monoclinic CuNi2PtO5 in No. 12 by r²SCAN+U => density 8.00 g cm⁻³, E_hull (compound itself excluded from the hull) 33 meV per atom, electronic density of states at the Fermi level N(EF) 0.20 per eV per atom
hexagonal Pd7B3 in No. 186 by DFT-r2SCAN => density 10.47 g cm⁻³, E_hull (compound itself excluded from the hull) 26 meV per atom, energy of cohesion 4.97 eV/atom, electronic density of states at the Fermi level N(EF) 0.35 per eV per atom
monoclinic Li4SeO5 in No. 15 by DFT-r2SCAN => density 3.23 g cm⁻³, E_hull (compound itself excluded from the hull) -22 meV per atom, energy of cohesion 4.04 eV/atom
InVO3 in P-1 by r²SCAN+U => density 6.19 g cm⁻³, E_hull (compound itself excluded from the hull) 47 meV per atom
MnTiN2 in P3m1 by DFT-r2SCAN => density 5.11 g cm⁻³, E_hull (compound itself excluded from the hull) 45 meV per atom, energy of cohesion 5.60 eV/atom
Ti4BN2 in Cmcm by DFT-r2SCAN => density 4.98 g cm⁻³, E_hull (compound itself excluded from the hull) 26 meV per atom, energy of cohesion 6.37 eV/atom, electronic density of states at the Fermi level N(EF) 0.36 per eV per atom
orthorhombic Ag2OF in No. 55 by DFT-r2SCAN => density 7.42 g cm⁻³, E_hull (compound itself excluded from the hull) 30 meV per atom, energy of cohesion 2.99 eV/atom
trigonal MnFe2NiGe2 in No. 164 by DFT-r2SCAN => density 8.44 g cm⁻³, E_hull (compound itself excluded from the hull) 126 meV per atom, energy of cohesion 4.24 eV/atom, electronic density of states at the Fermi level N(EF) 0.52 per eV per atom